DFT results

We ran PBEsol on ruthenium replacing cobalt (next to 6 Co, 3 Fe and 3 Ni) in FeCoNi3 (space group #156) (12.5% Ru doping) and found that its density of electronic states g(E) within roughly 0.4 eV on either side of the Fermi level is 1.302 states/eV per atom, its spin polarization P close to the Fermi level is -37.46 %, its total spin magnetic moment of the cell is 41.75 μB and its maximum site-projected spin moment is 2.397 μB. When a CsRu2As2(101) slab (space group #139) (thickness t = 11.6 Å) is calculated with HSE06, the work function Φ is 3.93 eV. We ran r²SCAN+rVV10 on Ag7AuGe2Sb (space group #8) (remark: doubtful: it includes the strain energy of another functional's geometry) and found that its enthalpy of formation is 0.11 eV/atom. When an Au2GeBi2(100) slab (space group #2) (thickness t = 7.9 Å) is calculated with LDA, the density of electronic states g(E) within roughly 0.2 eV on either side of the Fermi level is 0.357 states/eV per atom. When K5PdO2Br (space group #123) is calculated with r²SCAN+rVV10, the theoretical maximum gap around the Fermi energy is 0.713 eV and the theoretical energy gap between occupied and unoccupied states is 0.713 eV. We ran PBEsol on Ta4N3 (space group #69) and found that its lattice constant c is 8.540 Å, its ρ is 15.68 g/cm³, its mean nearest-neighbor separation is 2.154 Å and its mean separation ⟨d⟩ between tantalum and its 4 closest neighbors is 2.169 Å. When a (110) film of LiCaCoH6 (about 9 Å thick, with Br for the outermost H) is calculated with PBEsol (remark: doubtful), the spin polarization P close to the Fermi level is 2.76 % and the maximum site-projected spin moment is 0.411 μB. We ran PBEsol on the (110) surface of V4Mo5 (space group C2/m) (11.2 Å film) and found that its surface formation energy is 3.35 J/m2. We ran PBEsol on Mg2Zr2Zn (space group #139) and found that its enthalpy of formation is -0.10 eV/atom. When a Cd2HgS3(010) slab (space group #36) (thickness t = 3.6 Å) is calculated with PBEsol, the electron affinity is 4.04 eV. We ran r²SCAN on the (001) surface of Pt2AuAg8 (space group C2/m) (6.1 Å film) and found that its work function Φ is 4.50 eV. We ran r²SCAN on CaCoSi (space group #129) and found that its V/N is 19.1 Å3/atom. We ran HSE12s on Ga substituting for Si (next to 2 Hf, 2 Mo and 2 Pt) in HfMoPt4Si6 (space group Pm) (1 in 12) and found that its density of electronic states g(E) within roughly 0.4 eV on either side of the Fermi level is 0.251 states/eV per atom. When MoGe5N8 (space group #6) (dopant pair: middle) is calculated with HISS (remark: doubtful), the theoretical maximum gap around the Fermi energy is 1.089 eV. We ran SOGGA on the (10-10) surface of YbZnSn (space group P63mc) (4.0 Å film) (remark: doubtful: it includes the strain energy of another functional's geometry) and found that its surface formation energy is 1.20 J/m2. We ran r²SCAN on Tl3AsSeS2 (space group #8) and found that its V/N is 28.6 Å3/atom. When Ti4AuGaC2 (space group #187) is calculated with AM05 (remark: doubtful: it includes the strain energy of another functional's geometry), the enthalpy of formation is -0.77 eV/atom. When iron(II) fluoride (space group #12) is calculated with HSE06 (remark: not the ground state; doubtful), the theoretical energy band gap is 2.72 eV. When a neutral cobalt-on-aluminum antisite (next to 6 Al and 4 Co) in ScCo4Al8 (space group #139) (calculated in a cell of 26 atoms) is calculated with SCAN+rVV10, the density of electronic states g(E) within roughly 0.4 eV on either side of the Fermi level is 0.709 states/eV per atom. We ran r²SCAN+rVV10 on Ti6Ni7 (space group R-3m) and found that its density of electronic states g(E) within roughly 0.4 eV on either side of the Fermi level is 1.014 states/eV per atom. We ran PBEsol on Co2FeNi6 (space group #2) and found that its lattice parameter along the a axis is 3.455 Å, its b-axis lattice constant is 4.273 Å, its lattice constant c is 7.347 Å, its ρ is 9.259 g/cm³, its mean nearest-neighbor separation is 2.437 Å and its mean separation ⟨d⟩ between iron and its 12 closest neighbors is 2.457 Å. We ran r²SCAN on zinc replacing copper in Y2CuAl3 (space group #156) (site fraction 1/4) and found that its substitution energy is -0.41 eV. When Ca2YAl9 (space group #166) is calculated with HSE06 (remark: doubtful), the density of electronic states g(E) within roughly 0.4 eV on either side of the Fermi level is 0.332 states/eV per atom. We ran HSE06 on an Y2CoAl(110) slab (space group #123) (thickness t = 7.2 Å) and found that its work function Φ is 3.73 eV. When Co2Ni3Cu2Al7 (space group #38) is calculated with PBEsol, the V/N is 11.9 Å3/atom. We ran r²SCAN on a Sc5Co4Ga(110) slab (space group #123) (thickness t = 6.6 Å) and found that its work function Φ is 4.03 eV. When silicon replacing oxygen in delafossite YCuO2 (space group #166) (site fraction 1/14) is calculated with PBEsol, the theoretical energy gap between occupied and unoccupied states is 0.454 eV. We ran r²SCAN+SOC on a WIr8(001) slab (space group #139) (thickness t = 7.7 Å) and found that its work function Φ is 5.38 eV. We ran HSE06 on indium replacing germanium in LiNbO3-type zinc metagermanate (space group #161) (site fraction 1/8) (remark: doubtful: the run may have ended in a false, metastable or unconverged electronic or spin state) and found that its theoretical maximum gap around the Fermi energy is 3.475 eV. We ran BEEF-vdW on CaMgIn (space group #129) and found that its C11 is 28.83 GPa, its C12 is 42.75 GPa, its C13 is 25.07 GPa, its C33 is 53.25 GPa and its C44 is 21.64 GPa. We ran HSE06 on TiW7 (space group #123) and found that its density of electronic states g(E) within roughly 0.4 eV on either side of the Fermi level is 0.342 states/eV per atom. We ran PBEsol on the (100) surface of Tb2Co2Al (space group Immm) (6.0 Å film) and found that its mean nearest-neighbor separation is 2.488 Å, its slab thickness d between the centres of the outermost atoms is 4.290 Å and its smallest interatomic separation is 2.277 Å.